Simulation summary

* Al6Se5S in P3m1, at 2 GPa: rev-vdW-DF2 electron effective mass 0.39 mₑ
* CuHgAlSe3 in Cm: B3LYP theoretical band-gap energy 1.25 eV
* CoZn13 in C2/m: TASK DOS near E$_F$ (about ±0.4 eV) 0.194 states/eV per atom
* CoSi in P2$_1$3, on the lattice of VSi: HISS theoretical band-gap energy 0.00 eV
* SnGeSi$_4$N$_8$ in Pm, +1% uniaxial strain along [100]: GFN1-xTB (tight binding) V/N 11.8 Å^3/atom
* Cd$_5$ZnSSe$_5$ in P3m1: Stillinger-Weber (force field) bulk elastic modulus 59 GPa
* InB$_3$N$_4$ in Amm2, +1.5% biaxial strain in the (010) plane: DFT (PBEsol) V/N 9.9 Å^3/atom
* AuAlF$_5$ in P4/n: r2SCAN+D3(BJ) V/N 14.1 Å^3/atom